First-principles data

YIrSi3 (100) surface (I4mm), 8.3 Å thick / HSE12s / density of states N(E) averaged over approximately E_F ± 0.2 eV: 0.332 states/eV per atom
RhPt4 (10-11) surface (R-3m), 9.5 Å thick / DFT-PBEsol / WF: 5.58 eV
RuSe2 (C2/m), two-dimensional crystal, 1L nanosheet / HSE06+BSE / E_B of the lowest-lying direct exciton: 0.615 eV / lowest dipole-allowed exciton energy: 1.331 eV
double perovskite Sr2IrCuO6 / DFT (LDA) (remark: not the ground state) / net magnetic moment μ: 0.15 μ_B/atom
CaCuAl (Pnma) / PET-OMat-S (machine-learned potential) / formation enthalpy: -0.29 eV per atom
FrKCl2 (11-20) surface (R-3m), 9.3 Å thick / PBEsol+SOC / E_surf: 0.21 J/m^2
MgPtGa3 (100) surface (I4mm), 5.7 Å thick / DFT-HSE06 / calculated bandgap energy: 0.00 eV
SrHOBr (010) surface (C2/m), 4.2 Å thick / DFT-PBEsol / electron affinity χ: 1.73 eV